Simulation summary

alpha-quartz SiO2 in P3221, Au on Si's site, charge -3, atom: O with 1 Si at 1.60 Å and 1 Au at 2.04 Å, 2.0 Å from the defect by r2SCAN meta-GGA => ground-state Bader charge of O -1.36 e, shift in the QTAIM atomic charge of O from its value in the defect-free crystal 0.26 e
clean monoclinic HfO2(-111) slab, surface O atom (bonded to 2 Hf, and to Zn of the adsorbate; level with the adsorbate-free surface's top heavy atom) beside intact adsorbed ZnEt2, at a coverage of 0.76/nm² by r2SCAN on r2SCAN+rVV10 geometries => ground-state Bader charge of O -1.26 e, Bader charge on core-ionised O, counting the hole's positive charge -0.77 e
corundum (Al2O3), Mg incorporated on the Al sublattice (MgAl), in the q = -1 charge state by r2SCAN meta-GGA => average Bader charge of 3 O atoms 1.9 Å from the defect center -1.66 e, average Bader charge of 3 O atoms 2.1 Å from the defect center -1.66 e, Bader charge of one Al atom 2.7 Å from the defect center 2.51 e, average Bader charge of 3 Al atoms 2.8 Å from the defect center 2.51 e, average Bader charge of 3 Al atoms 3.2 Å from the defect center 2.51 e, average Bader charge of 2 O atoms 3.2 Å from the defect center -1.68 e